* CsAgZnTe2 (space group I-4m2): mBEEF mean atomic volume 33.0 A^3/atom
* Sr4PbTe5 (space group I4/mmm): DFT-r2SCAN me* 0.19 m_e
* YMnSi (space group P4/nmm): r2SCAN+D3(BJ) frequency of the lowest Γ-point optical mode (negative values denote imaginary frequencies) 139.1 cm^-1
* GaIn2P2Sb (space group I-4m2): PET-OMat-S (machine-learned potential) incompressibility 52 GPa
* CdLi2O4Pb (space group I-42m): DFT-PBEsol frequency of the lowest Γ-point optical mode (negative values denote imaginary frequencies) 90.78 cm^-1
* PtSi3Sr (space group I4mm): rev-vdW-DF2 density of states within about 0.2 eV of the Fermi energy 0.309 states/eV per atom
* Al5N2Sb3 (space group Imm2): DFT-HSE06 density of states within about 0.2 eV of the Fermi energy 0.117 states/eV per atom
* CSi2Sn3 (space group Imm2): HISS mean atomic volume 24.2 A^3/atom